Calculated properties

organosilicate glass (SiCOH) with CH2 as a quarter of its bridges (modelled as Si32C16O48H32), reaction Si-C + CH3OH → Si-OCH3 + H-C of one molecule with one Si-C bond, lowest found in a search over such bonds by PBE0-D3(BJ) on r2SCAN+rVV10 geometries (remark: barely checked against measurements; the glass is a bond-switching model; probably about 0.2 eV too low, to judge by coupled cluster on molecules) → saddle-point energy (isolated molecule + pristine glass taken as zero) 1.34 eV
c-BN, O_N-V_B, charge -1, spin 1/2, about Cs symmetry, nucleus: N with 3 B at 1.47 to 1.49 Å, 2.74 Å from the atom with the most spin, mean of 2 alike by DD-PBE0 on HSE06 geometries → ¹⁴N isotropic hyperfine coupling constant 11.9 MHz, ¹⁴N anisotropic hyperfine constant b (A∥ = a + 2b) 5.40 MHz, ¹⁴N nuclear quadrupole coupling constant -2.50 MHz, Voronoi spin population of the atom 0.096 electrons
alpha-Al₂O₃, Cl_O-Ge_Al, charge -1, spin 1/2, about C1 symmetry, nucleus: O with 4 Al at 1.86 to 1.99 Å, 2.81 Å from the atom with the most spin by r2SCAN on HSE06 geometries → e²qQ/h for ¹⁷O 2.21 MHz, Voronoi spin population of the atom 0.050 electrons
PtAl₂ intermetallic (space group Fm3̄m, no. 225), Cu_Al by RPBE on r2SCAN geometries (remark: not checked against measurements) → solution energy of Cu relative to bulk Cu and bulk Al 1.25 eV
3C-GaP, Ga_P, charge +1, spin 3/2, about Td symmetry, nucleus: P with 4 Ga at 2.35 to 2.36 Å, 7.72 Å from the atom with the most spin, mean of 12 alike by PBEsol on HSE06 geometries (remark: the ground state is unsure; the isotropic part lacks core polarization; in a test radical the isotropic part was over 25% off the all-electron value) → A_iso(³¹P) 7.48 MHz, ³¹P dipolar HFC A_dip (A∥ = A_iso + 2A_dip) 2.19 MHz
am-Ga₂O₃, Ga atom (neighbours O at 1.84, 1.84, 1.92, 1.94 and 2.10 Å; nearest metal Ga at 2.91 Å; 4.92 Å from the defect) at an O vacancy holding one H (charge 0; as H on metal; the missing O was bonded to 3 Ga; nearest metals Ga at 1.9 Å, Ga at 2.1 Å, Ga at 2.3 Å, Ga at 3.1 Å and Ga at 3.1 Å) by LAK on r2SCAN geometries (remark: not checked against measurements; a learned potential made the glass; the isotropic part lacks core polarization; this form is never the stable one in HSE06) → isotropic component of the ⁶⁹Ga hyperfine coupling tensor 156 MHz, smallest-magnitude principal component of the ⁶⁹Ga HFC tensor 150 MHz, ⁶⁹Ga HFC tensor principal value of intermediate magnitude 151 MHz, principal value of A(⁶⁹Ga) with the largest magnitude 166 MHz
MgO (space group Fm-3m), interstitial Fe, charge +3, 5 unpaired electrons, no free-carrier scattering, 1e20 defects/cm³ by r2SCAN + T-matrix and Boltzmann transport (remark: this method missed its lab check on dopants that give free carriers; the defect's scattering is probably a little low; leaves out scattering by the defect's spin or reorientation) → avg. phonon-defect scattering rate (ΔIFC only, f = 2 THz) 370 ns⁻¹, avg. phonon-defect scattering rate (ΔIFC only, f = 3 THz) 660 ns⁻¹, avg. phonon-defect scattering rate (ΔIFC only, f = 4 THz) 590 ns⁻¹, avg. phonon-defect scattering rate (ΔIFC only, f = 6 THz) 330 ns⁻¹, avg. phonon-defect scattering rate (ΔIFC only, f = 8 THz) 250 ns⁻¹, avg. phonon-defect scattering rate (ΔIFC only, f = 12 THz) 340 ns⁻¹
Ru(acac)2 adsorbed on Al-terminated RuAl(100) precovered with 7.4 Al per nm², 1.61 nm² cell, acac: acetylacetonate by r2SCAN+rVV10//rev-vdW-DF2 (remark: the same calculation in rev-vdW-DF2 missed its lab check on clean surfaces; it binds differently on the clean surface) → change in adsorption energy relative to the clean surface (positive = weaker binding) -0.33 eV
hydrogenated silicon-rich silicon nitride (SRN, a-SiN:H, H atomic fraction 13%) represented by Si₅₂N₅₆H₁₆, reaction Si-H + NH3 → Si-NH2 + H2 of one molecule with one Si-H bond, at one 1.48 Å bond picked as typical, with the attacked Si bonded to H at 1.48, N at 1.75, N at 1.77 and Si at 2.41 Å, and the leaving H to 1 Si by transition-state theory on r2SCAN+rVV10 (remark: not checked against measurements; the glass is a bond-switching model; other bonds change too; may be several orders of magnitude too high; no tunnelling or back reaction) → log10 of the rate in s⁻¹, normalized per bond, at the equilibrium gas loading for 1 bar and 25 °C -19.7
splitting of surface-bound Ta(CH₃OH)(CH₃O)₂(NH₂) into surface-bound Ta(CH₃O)₂(NH₂) and CH₃OH on the nitrogen-terminated (101̄1) face of the epsilon phase of TaN by harmonic transition-state theory on RPBE//rev-vdW-DF2 → log10 kf(200 °C) in s⁻¹ 13.0, log10 kf(300 °C) in s⁻¹ 13.1, log10 kf(400 °C) in s⁻¹ 13.1, log10 of the reverse rate coefficient in s⁻¹ per surface site at 300 °C, for unit coverages of the reacting species 2.2
gas-phase oxidative addition Rh(EtCp) + HF → RhH(EtCp)F by PBE0-D3(BJ)//ωB97X-D3(BJ) (remark: the same calculation in ωB97M-V missed its lab check on activation energies) → enthalpy barrier at 298 K with respect to the free reactants on the singlet potential energy surface 11.0 kJ mol⁻¹
bilayer of SnSSe (S-Sn-Se from the bottom) on GaSe midway between AbbA BcA and AbbA CaB stacking, registry given bottom first, anions in caps, strained to a shared lattice constant a by rev-vdW-DF2 (remark: not checked against measurements) → electrostatic potential offset between vacuum plateaus (top minus bottom) 197.4 mV
GaN (space group P63mc) doped with 1.2×10²¹ cm⁻³ Zr (2.78% of the Ga sublattice), periodically repeated neutral dopants, lattice constants fixed at the undoped r2SCAN values, no SOC by HSE06 on r2SCAN geometries (remark: this method missed its lab check) → computed doping-induced change in the separation of the host-like conduction and valence band edges -0.034 eV
alpha-quartz SiO₂, N_O-Naᵢ, charge +1, spin 1/2, about C1 symmetry, nucleus: N with 2 Si at 1.72 to 1.73 Å and 1 Na at 2.43 Å, part of the defect and with the most spin by HSE → ¹⁴N isotropic hyperfine coupling constant 24.6 MHz, ¹⁴N anisotropic hyperfine constant b (A∥ = a + 2b) 40.0 MHz, ¹⁴N nuclear quadrupole coupling constant 5.68 MHz, quadrupole asymmetry parameter 0.56, Voronoi spin population of the atom 0.880 electrons, PAW-sphere s spin population of the atom 0.020 electrons
polar Pca2₁ HfO₂ containing Y on 6.25% of cation sites together with compensating O-site vacancies on 1.56% of O sites, (001) film, -1% biaxial strain, Hf₃₀Y₂O₆₃ SQS cell, homogeneous polarization switching via Pbcm with O crossing the cation planes by r²SCAN (remark: the same calculation in r2SCAN+rVV10 missed its lab check; real films switch at far lower fields) → theoretical intrinsic coercivity from the steepest slope of the polarization-reversal path, forward 19.7 MV/cm, intrinsic coercive field from max. dE/dP along the path, backward switching 19.6 MV/cm
reaction HfCp2Cl* → HfCp2* + Cl* on Hf/N-terminated HfN(100) by r2SCAN+rVV10//rev-vdW-DF2 (remark: this method puts whole depositions too far uphill) → reaction energy with each species adsorbed separately 0.07 eV
the reaction acac* → CH3C(CH)O* + CH3CO* on Al-terminated NiAl(100), acac: acetylacetonate by harmonic transition-state theory on RPBE//rev-vdW-DF2 (remark: the barrier may be too low, as DFT didn't follow the whole path) → log10 kf(200 °C) in s⁻¹ 12.7, log10 kf(300 °C) in s⁻¹ 12.9, log10 kf(400 °C) in s⁻¹ 13.1, log10 of the reverse rate coefficient in s⁻¹ per surface site at 300 °C, for unit coverages of the reacting species 3.7
ScF₃(100), fivefold site, reaction Sc* + 3 F* + 3 Zn(C2H5)2(g) → Sc vacancy + Sc(C2H5)3(g) + 3 ZnF(C2H5)(g) at a top Sc atom (originally bonded to 5 F), A = 1.62 nm² per surface cell by rev-vdW-DF2//r2SCAN+rVV10 (remark: r2SCAN+rVV10 missed its lab check on which materials etch; includes a rearrangement of the surface; the vacancy's form may be peculiar to r2SCAN+rVV10) → energy change of the overall reaction per etched atom 9.11 eV
transition state of the gas-phase protolysis Cu(P(CH3)3)Cp + CH3OH → Cu(P(CH3)3)(CH3O) + CpH, on the singlet potential energy surface by ωB97X-D3(BJ) → Cu···C separation in the bond undergoing cleavage 2.48 Å, MBO(Cu–C) for the breaking bond 0.37, H···O separation in the bond undergoing cleavage 1.39 Å, MBO(H–O) for the breaking bond 0.27, distance between the Cu and O atoms of the bond being made 1.90 Å, Mayer bond index for the forming Cu-O bond 0.58
free-standing GeO₂(110) thin film (rutile, P42/mnm, 6 cation layers), bare 2×1 supercell of 36 Å² with 1 Hf substituting for Ge, dopants at mid-film by LDA on r2SCAN+rVV10 geometries (remark: not checked against measurements) → solution energy (taking up monoclinic HfO2 and giving off rutile GeO2) 1.464 eV per Hf, doping-induced change in vacuum-level offset (absolute value) 0.03 eV
EtOH adsorbed on bare GaSb(110), intact molecule, surface coverage 0.63 nm^-2 by r2SCAN+rVV10 → shortest O(adsorbate)-Ga(surface) bond length 2.11 Å, largest adsorption-induced change in C-O bond length 0.027 Å, largest adsorption-induced change in O-H bond length 0.016 Å
OH⁻-mediated Si–N bond breaking in the Si(NH₂)₂F-NHSiH₃ cluster model of silicon nitride in water, associative pathway, 6 additional explicit waters, etchant concentration 1 mol/L by ωB97M-V/SMD//B3LYP-D4 (remark: this method missed its lab check; ωB97M-V's Si-N barriers are far below those from measured etch rates) → largest free energy barrier at 25 °C measured from the reactants or any preceding minimum 44.9 kJ mol⁻¹, log10 k (Eyring, per bond, k in s⁻¹, 25 °C, 1 M etchant) 4.9, log_10 of the per-bond second-order Eyring rate constant (M⁻¹ s⁻¹) at 25 °C in the dilute limit 4.9
Bi3SbTe6 (space group R-3m), interstitial P, an ordered alloy by HSE (remark: a lower state may be missing; spin-orbit coupling matters here, and is left out; this method missed its lab check) → (−/3+) CTL above the VBM 0.39 eV, (−/3+) CTL below the CBM 0.33 eV
Ti₂CN (space group I4₁/amd, no. 141), K diffusing by the vacancy mechanism, ordered-alloy cell, substitutional defect at Ti as a complex with a Ti monovacancy by r²SCAN → QB(K, TS) from Bader charge analysis 0.58 e, magnetic moment of K at the transition state 0 μB, transition-state relaxation volume 15.1 Å³, shortest K-N interatomic distance at the saddle point 2.30 Å, shortest K-C interatomic distance at the saddle point 2.39 Å, shortest K-Ti interatomic distance at the saddle point 2.94 Å
amorphous GaZnO_x (Ga/Zn = 5/1), O atom (bonded to 3 Ga; 2.63 Å from the defect) at interstitial H (charge -1; as H on metal; nearest metals Ga at 1.6 Å, Ga at 2.3 Å, Ga at 2.8 Å, Ga at 2.9 Å and Zn at 3.0 Å) by HSE06 on r2SCAN geometries (remark: such values missed their lab check; a learned potential made the glass; usually not the lowest form at this charge) → ¹⁷O quadrupole coupling constant (C_Q) 4.72 MHz
the reaction Ir(MeCp)(cod)* → Ir(cyclo[CCH2CH2CHCHCH2CH2CH])(MeCp)* + H* on Ir(211) precovered with 7.7 O per nm², 1.82 nm² cell, cod: 1,5-cyclooctadiene by optB88-vdW//rev-vdW-DF2 (remark: the same calculation in rev-vdW-DF2 missed its lab check on clean surfaces' barriers) → ETS relative to the gas-phase reactant -0.15 eV
first transition state in the aqueous oxidation of the Si-As bond of SiH2(OH)-AsH2 (a cluster model of arsenic-doped silicon) by H2SO5, 3 further explicit waters, etchant at 1 mol/L, its parts already together, multistep oxidation; at this point: As-O forms and O-O breaks by ωB97M-V/SMD//B3LYP-D4 → Si-As Wiberg bond order (bond to the leaving group) 0.94, IAO atomic charge at the Si centre 0.98 e, IAO partial charge of the leaving arsenic atom 0.03 e
amorphous indium gallium zinc oxide with an atomic ratio of In:Ga:Zn = 5:1:6, In atom (bonded to 5 O; 3.27 Å from the defect) at interstitial H (charge -1; as H on metal; nearest metals Zn at 1.6 Å, In at 2.0 Å, In at 3.3 Å, In at 3.3 Å and Zn at 3.4 Å) by r²SCAN (remark: such values missed their lab check, which had only other elements; a learned potential made the glass; usually not the lowest form at this charge) → C_Q(¹¹⁵In) -204 MHz, η (EFG) 0.11
H-terminated Si(001)-(2×1) slab with both in-plane lattice constants changed by −3.0%, neutral S atom on Si's site, lateral cell size 2.22 nm² by r2SCAN+rVV10 (remark: this method missed its lab check; a carrier lies partly on the slab's underside; a state is metallic, and so sensitive to the k-mesh) → segregation energy from the ninth atomic layer to the top atomic layer, with that site's H gone to the gas as ½ H2 (negative if favourable) -1.24 eV
amorphous In-Ga oxide (In:Ga = 1:5), O atom (of those within 4 Å) whose 1s level changes most at interstitial H (charge -1) by LAK ΔSCF on r2SCAN geometries (remark: not checked against measurements; a learned potential made the glass; without the cell's charged background, about 0.2 eV higher per unit of positive charge; some sites include a lasting rearrangement of the glass; most sites probably have a lower form) → ΔBE(O 1s) vs. the defect-free film's O mean, avg. of the 5 sites bonded to 1 In + 3 Ga -0.23 eV
bare WC(0001), ending in W, ordered monolayer of the amine C10H6F17N (R-NH2 → RNH2*, R = 1H,1H,2H,2H-perfluorodecyl), grafting density 3.42 molecules/nm², 1 per simulation cell by r2SCAN+rVV10 on rev-vdW-DF2 geometries (remark: not checked against measurements) → SAM formation energy per molecule vs the unfunctionalized surface and gas-phase precursor (negative if exothermic) -2.17 eV, work function Φ of the uncoated substrate 5.16 eV
single Sr impurity atom in amorphous BN with sp² bonding, net charge +2, Fermi energy at midgap, cell average over ground-state sites by r2SCAN+rVV10 on r2SCAN geometries (remark: not checked against measurements; the glass is a bond-switching model; the glass settled further in some cells) → solution energy relative to bulk Sr -2.73 eV, solution energy relative to an isolated Sr atom -4.71 eV